Computed values

polar orthorhombic (Pca21) ZrO2 with Ga on 12.5% of the cation sites and F on 6.25% of the anion sites, stress-free, one quasi-random Zr28Ga4O60F4 cell; PBEsol (remark: not checked against measurements); unit-cell edge length a 5.283 Å; lattice constant b 5.024 Å; c-axis lattice constant 5.071 Å
a-In–Ga–Zn–O with cation ratio In:Ga:Zn = 4:2:3, In atom (neighbours O at 2.04, 2.13, 2.14 and 2.15 Å; nearest metal Ga at 2.90 Å; 1.95 Å from the defect) at an O vacancy (charge +1; the missing O was bonded to 1 In, 1 Ga and 1 Zn; nearest metals Ga at 1.7 Å, In at 2.0 Å, Zn at 2.3 Å, In at 3.2 Å and Zn at 3.4 Å); HSE06 on r2SCAN geometries (remark: not checked against measurements; a learned potential made the glass; this method's Ga and In couplings were 30 to 70% too small in two measured radicals; the isotropic part lacks core polarization; this form is never the stable one in HSE06); ¹¹⁵In isotropic hyperfine coupling constant 762 MHz; principal ¹¹⁵In hyperfine coupling constant of least magnitude 709 MHz; middle eigenvalue of the In-115 hyperfine matrix (ordered by magnitude) 710 MHz; ¹¹⁵In HFCC (largest-magnitude principal component) 868 MHz
aqueous cleavage of the Si-Si bond of Si(OSiH3)2(SiH3)-SiH3 (a cluster model of silicon under its native oxide) by water, direct pathway with no adduct intermediate, in pure water, 3 extra water molecules treated explicitly; ωB97M-V/C-PCM//B3LYP-D4 (remark: this method missed its lab check; the change with temperature is unreliable); base-10 logarithm of the per-bond Eyring rate (s⁻¹) in neat water at 80 °C -3.5; base-10 logarithm of the per-bond Eyring rate (s⁻¹) in neat water at 160 °C -2.0
anatase-type TiO$_{2}$ with 3 Ga on the Ti sublattice and 1 Ga in interstitial positions per 16 formula units, energetically most favorable arrangement found, stress-free cell (P1), referred to ideal anatase axes with a ≤ b, mechanically clamped single-domain response at 0 K; PBEsol (remark: the same calculation in r2SCAN+rVV10 missed its lab check; the cell is polar, so this may be a frozen ferroelectric's response); b-axis large-signal dielectric constant κ for a ±1 MV/cm field swing 70.4; field-induced polarization at 1 MV/cm along the b axis, for the stiffer field polarity 5.20 μC/cm²; energy storage density at 1 MV/cm along b, in the stiffer direction 2.63 J/cm³; change in polarization on applying 1 MV/cm along the softer of the ±b directions 7.10 μC/cm²; ESD at 1 MV/cm along b (softer bias polarity) 3.91 J/cm³
isolated neutral Ba–Ir atom pair, energies in the center-of-mass system, classical scattering by the repulsive branch of the lowest state identified; scalar-relativistic CCSD(T) (remark: not checked against measurements; less sure, as one determinant describes the pair poorly); diffusion cross section at 1000 eV 2.26 Å²; diffusion cross section at 3000 eV 1.27 Å²
SiO + Br channel of gas-phase SiOBr dissociation; CCSD(T)//ωB97X-D3(BJ) (remark: not checked against measurements); BDE at 0 K 1.11 eV
gas-phase dissociative ionization e⁻ + ZnMe(OAc) → Zn(OAc) + CH3⁺ + 2 e⁻; PBE0-D3(BJ)//ωB97X-D3(BJ) (remark: not checked against measurements); thermodynamic threshold energy at 0 K 13.03 eV
gas-phase dissociation SnMe3Ph → SnMe3 + Ph; ωB97M-V//ωB97X-D3(BJ) (remark: not checked against measurements); BDE at 0 K 3.43 eV
third transition structure along the Si–N scission pathway for the aqueous reaction of HF with silicon nitride modeled as a Si(NHSiH$_{3}$)$_{2}$F-NHSiH$_{3}$ cluster, 3 further explicit waters, etchant at 1 mol/L, associative path; at this point: Si-N breaks; B3LYP-D4/C-PCM; Si–N_LG distance (LG: leaving group) 3.044 Å; magnitude of the imaginary frequency ν‡ 32 cm-1
bare (110) surface of rutile SnO$_{2}$, Hf atom (in Cl3Hf; bonded to 3 Cl, and to 3 O of the surface) of the adsorbed product of the step HfCl4 → HfCl3* + Cl*, adsorbed at a surface density of 0.78 × 10¹⁴ per cm²; PBEsol ΔSCF on r2SCAN+rVV10 geometries (remark: not checked against measurements; the product may have lower forms; less sure for a transition metal in a compound); Hf 4f7/2 BE shift from Hf with 4 bonded Cl neighbors in HfCl$_{4}$ vapor -0.90 eV
amorphous Si3N4 with 4.3 NH2 and 4.3 NH per nm², reaction [C5H7O2]* + MoO2Cl2 → Cl* + [C5H7O2]MoO2Cl at a full inhibitor layer of acetylacetone (enol) (bound by Hacac + NH2* → C5H7O2* + NH3; 3.4 per nm²), 1.16 nm² cell; HSE06-D3(BJ)//r2SCAN+rVV10 (remark: not checked against measurements; a higher saddle may lie on the way; its edge-sharing tetrahedra may be unusually reactive; one patch of a glass that a learned potential made; the slab has a lower form); E$_{TS}$ relative to the separated reactants 2.56 eV; activation barrier from the adsorbed state 3.56 eV
added Be atom in a-SiCN:H (H content 39 at.%), Fermi energy at midgap; r2SCAN (remark: not checked against measurements; the glass is a bond-switching model; no lower charge was tried); lowest-energy charge state 0.00 e
isolated neutral Br–Kr atom pair, pair potential normalized to the Coulomb repulsion of the bare nuclei, lowest electronic state obtained; scalar-relativistic r2SCAN (remark: not checked against measurements); screening function χ at an internuclear separation of 1.3 Å 0.00385; screening function χ at an internuclear separation of 1.4 Å 0.00286; screening function χ at an internuclear separation of 1.5 Å 0.00216; screening function χ at an internuclear separation of 1.6 Å 0.00165; screening function χ at an internuclear separation of 1.8 Å 0.000927; screening function χ at an internuclear separation of 2 Å 0.000501
gaseous c-C4F7, name: heptafluorocyclobutyl radical; ωB97M-V//ωB97X-D3(BJ) (remark: not checked against measurements); vertical ionization energy 10.64 eV; EA_vert 2.23 eV; first VDE of the corresponding monoanion 3.85 eV
reaction Ni(acac)2* → Ni(CH3C(O)CHC(CH2)O)(acac)* + H* on Si-terminated NiSi2(111), acac: acetylacetonate; RPBE//rev-vdW-DF2 (remark: this method puts whole depositions too far uphill); reaction energy relative to isolated adsorbed species, without coadsorbate interactions -0.60 eV
gas-phase reaction RuF2 → RuF + F; a collision-limit estimate on ωB97M(2)//PBE0-D3(BJ) (remark: not checked against measurements; spin-orbit coupling is treated only roughly); log10 k$_{∞}$ (s⁻¹), upper bound, 200 °C -40.3; log10 k$_{∞}$ (s⁻¹), upper bound, 300 °C -30.4; log10 k$_{∞}$ (s⁻¹), upper bound, 400 °C -23.4
O_i defect in amorphous In-Ga-Zn oxide, cation ratio In:Ga:Zn = 10:1:1, site hosting a peroxo group at defect charge 0, one O having In neighbors at 2.23 and 2.25 Å, its partner Zn at 1.97 Å and In at 2.26 and 2.41 Å; HSE06 (remark: a learned potential made the glass; not checked against measurements, and a related check on crystals missed; the RPA puts such levels lower in energy; one site in one model); (0/2-) defect level below the bottom of the conduction band 0.38 eV
Pca2_1 Hf$_{0.5}$Zr$_{0.5}$O$_{2}$:Si with 6.25% Si on the cation sublattice and 1.56% uncompensated O vacancies on the O sublattice, fully relaxed Hf$_{15}$Zr$_{15}$Si$_{2}$O$_{63}$ supercell, one special quasi-random structure; PBEsol (remark: not checked against measurements; uncertain, as one strain is very soft); VRH bulk modulus 192 GPa; G$_{H}$ 75 GPa
N dangling bond (backed by two Si) near the interface of Si$_{3}$N$_{4}$ on Si(001), 0.1 Å into the Si from interface 2, total charge 0, reaction: N-H → bare N + H in a nearby bond; HISS (remark: one path at one site in one model; not checked against measurements); forward energy barrier 2.93 eV; reverse barrier 1.10 eV; reaction energy 1.83 eV
Pt (111), bare, HfCl4 adsorbed on a full inhibitor layer of aniline (bound by aniline → aniline*; 1.8 per nm²), less one molecule per cell,, supercell area of 1.67 nm²; optB88-vdW//r2SCAN+rVV10 (remark: not checked against measurements); non-dissociative adsorption energy (negative if bound) -2.36 eV
the gas-phase dissociation SiMe(SiH3) → Si(SiH3) + CH3; r2SCAN-D4//ωB97X-D3(BJ) (remark: not checked against measurements); BDE at 0 K 2.82 eV
HI adsorbed on Si-terminated TiSi(210) (axes b < c < a); RPBE//rev-vdW-DF2 (remark: the same calculation in rev-vdW-DF2 missed its lab check on binding energies); harmonic Gibbs free energy of adsorption at 10 Pa and 200 °C 0.89 eV; harmonic Gibbs free energy of adsorption at 10 Pa and 300 °C 1.11 eV; harmonic Gibbs free energy of adsorption at 10 Pa and 400 °C 1.33 eV
bare cubic TaN(100), distorted, reaction Ru(dmpd)2 → C14H21Ru* + H* (by C-H scission, on the surface's metal atoms; Ru(dmpd)2 = bis(2,4-dimethylpentadienyl)ruthenium), supercell area of 1.54 nm²; RPBE//r2SCAN+rVV10 (remark: not checked against measurements; its electronic state is in doubt; other bonds change too; the ideal slab's distortion is peculiar to this cell); energy change of reaction from isolated reactants to adsorbed products -1.89 eV
+2 charged peroxide defect (self-trapped holes) in amorphous indium gallium zinc oxide (In:Ga:Zn = 1:1:2), on atoms within a few Å of an O site at the top of the valence band, originally bonded to Zn at 1.93 Å, In at 2.13 Å, Zn at 2.15 Å, In at 2.45 Å; HSE06 (remark: a learned potential made the glass; not checked against measurements, and a related check on crystals missed; one site in one model; includes a lasting rearrangement of the glass); (2+/0) defect level below the bottom of the conduction band 2.02 eV; (2+/0) defect level above the top of the valence band 0.49 eV
gas-phase reaction Hf(MeCp)2(CH3)2 + Si(NH2)4 → Hf(NHSi(NH2)3)(MeCp)2(CH3) + CH4, second reactant: a molecular model of an amino group; surface modeled: silicon nitride; transition-state theory with Eckart tunneling on PW6B95-D3(BJ)//ωB97X-D3(BJ) (remark: not checked against measurements); log10 rate constant (cm3 molecule-1 s-1, 100 °C, high-P limit) -24.1; log10 rate constant (cm3 molecule-1 s-1, 200 °C, high-P limit) -22.7; log10 rate constant (cm3 molecule-1 s-1, 300 °C, high-P limit) -21.7; log10 rate constant (cm3 molecule-1 s-1, 400 °C, high-P limit) -21.0
isolated neutral Li–Rh atom pair, lowest-lying state found, central collision (b = 0), energy in the centre-of-mass frame; scalar-relativistic Hartree-Fock (remark: not checked against measurements); distance of closest approach at 1000 eV 0.3217 Å; distance of closest approach at 3000 eV 0.1882 Å
alpha-Al2O3 [R-3c], In on Al's site, neutral, 1e20 defects/cm³; HSE06 (partly with r2SCAN force constants) + T-matrix and Boltzmann transport (remark: the same calculation in r2SCAN missed its lab check); 300 K lattice thermal conductivity k$_{⊥c}$ 27.6 W/m·K; κ$_{L}$ ∥ c at room temperature 28.3 W/m·K
one Cu atom on suspended single-layer 1H-MoS$_{2}$ with two vertically aligned S vacancies, one per face; rev-vdW-DF2 on r2SCAN+rVV10 geometries (remark: the same calculation in r2SCAN+rVV10 missed its lab check); binding energy at the most stable site, relative to the free atom (positive = bound) 2.69 eV; penetration transition-state energy vs. free atom 0.35 eV; energy of the lowest-energy site referenced to the adatom on the pristine sheet -1.34 eV; E$_{TS}$ for penetration vs. adatom on the pristine sheet 1.71 eV
MgO [Fm-3m], As on Mg's site, charge +1, no free-carrier scattering; PBEsol (partly with r2SCAN force constants) + T-matrix and Boltzmann transport (remark: the same calculation in r2SCAN missed its lab check on dopants that give free carriers; the defect's scattering is probably a little low); lattice thermal conductivity κ$_{L}$ (300 K, 1e17 defects/cm³) 54.2 W/m·K; phononic thermal conductivity at room temperature with 1 × 10¹⁸ defects per cubic centimeter 54.0 W/m·K; κ$_{lat}$(300 K) at a defect concentration of 1×10¹⁹ cm⁻³ 52.5 W/m·K; lattice thermal conductivity (LTC) with 1 × 10^20 defects/cm^3 at room temperature 42.7 W/m·K; κ$_{L}$ at room temperature with 1 × 10²¹ defects/cm³ 21.7 W/m·K
initially bare Ge(100), with buckled dimers (p(2×2)), after adsorbing 12.5 Br per nm², removal of one surface atom as GeBr2(g), 1.28 nm² cell; HSE06//r2SCAN+rVV10 (remark: not checked against measurements; a rebuilt layer, which a real surface needn't reach; an upper bound); ΔE$_{removal}$ at the most favorable site found, with any ligands drawn from the surface 1.25 eV
the reaction CH2CHCCH* → CHCHCCH* + H* on Ru(10-11); optB88-vdW//rev-vdW-DF2 (remark: not checked against measurements); reaction energy relative to isolated adsorbed species, without coadsorbate interactions -0.35 eV
a-In–Ga–Zn–O with cation ratio In:Ga:Zn = 3:1:1, O atom (bonded to 2 Ga and 1 Zn; 2.99 Å from the defect) at an O vacancy holding one H (charge -1; as H on metal; the missing O was bonded to 2 In and 2 Zn; nearest metals Zn at 2.0 Å, In at 2.3 Å, In at 2.4 Å, Ga at 2.5 Å and Zn at 2.6 Å); r2SCAN (remark: such values missed their lab check; a learned potential made the glass; it may ionize in a larger cell; metals trap two of the electrons, and in HSE06 such forms are almost never as stable as charge +1); C_Q(¹⁷O) 5.72 MHz; η (EFG) 0.58